Calculated properties

rVV10 predicts that Xe [Im-3m] has a total energy with respect to the face-centered cubic phase of 10.66 meV/atom. r2SCAN predicts that krypton [P6_3/mmc] (remark: doubtful: it includes the strain energy of another functional's geometry) has a total energy with respect to the face-centered cubic phase of 0.70 meV/atom. BEEF-vdW predicts that Rn [Fm-3m] (R-3m starting geometry) has a total energy with respect to the face-centered cubic phase of -0.01 meV/atom and a VRH Poisson's ratio of 0.311. RPA@r2SCAN predicts that bcc elemental ruthenium has a total energy with respect to the face-centered cubic phase of 447.6 meV/atom. PET-OMat-S (machine-learned potential) gives bcc argon [Im-3m] (remark: doubtful: it includes the strain energy of another functional's geometry) a total energy with respect to the face-centered cubic phase of 4.27 meV/atom. PET-OMat-S (machine-learned potential) gives elemental rhodium [Cmcm] a total energy with respect to the face-centered cubic phase of 105.4 meV/atom.